Computed values

RuO(OH) on the (10-15) surface of ruthenium by rev-vdW-DF2 (remark: this method missed its lab check) → formation energy with Ru(s), H2O(g) and H2(g) as reference states -0.90 eV
fluorine interstitial in low-density a-InGaZnO4 with a density of 5.24 g cm⁻³, site where it relaxes to a fluoride ion in charge state -1, F coordinated to two Zn atoms at 1.96 and 1.98 Å, E_F at the CBM, relative to ½F2 by HSE06 (relaxed in HSE06) (remark: a learned potential made the glass; not checked against measurements; one site in one model) → energy required to form the defect in charge state -1 -3.57 eV
SiH3SiH2 adsorbed on the Mo(110) surface precovered with 10.7 × 10^14 O atoms/cm², lateral cell area: 1.12 nm² by optB88-vdW//rev-vdW-DF2 (remark: the same calculation in rev-vdW-DF2 missed its lab check on clean surfaces; the layer rearranges into a higher form than its reference, and a lower one may exist; an adsorbed state may be short-lived; the layer has a lower arrangement that the search missed) → reaction energy of formation from gaseous SiH4 and gaseous H2 -1.27 eV, adsorption energy relative to that on the clean surface (positive = destabilized) 0.82 eV